RhNb14Ta in P4/mmm
functional: DFT-r2SCAN
total DOS at the Fermi energy calculated with SOC: 1.05 per eV per atom
E_coh with spin-orbit coupling: 6.45 eV atom⁻¹

VZrRbF7 in Cmcm
functional: r2SCAN+U
mean atoms-in-molecules (AIM) basin volume for Rb: 26.3 Å^3
mean atoms-in-molecules (AIM) basin volume for Zr: 9.5 Å^3
mean atoms-in-molecules (AIM) basin volume for V: 10.3 Å^3
mean atoms-in-molecules (AIM) basin volume for F: 15.0 Å^3

Au4LaAs in F-43m
functional: DFT-r2SCAN
wavelength of the dip in R(λ): 600 nm
R at the reflectance dip: 52 %

V4W in R-3m
functional: DFT-r2SCAN
mean interband ε″ (800–2500 nm): 32

MgCa2Ba2 in I4/mmm
functional: DFT-r2SCAN
B0: 15 GPa

CrCoCs2Se4 in Fddd
functional: r2SCAN+rVV10
shortest Cr–Se bond length: 2.33 Å
shortest Co–Se bond length: 2.36 Å
shortest Cs–Se bond length: 3.66 Å

Pd8Ge2Te in C2/m
functional: DFT-r2SCAN
mean atomic volume: 16 Å³/atom

Cs2EuNb6Br18 in R-3
functional: r2SCAN+rVV10
magnetic moment per atom: 0.3 Bohr magnetons per atom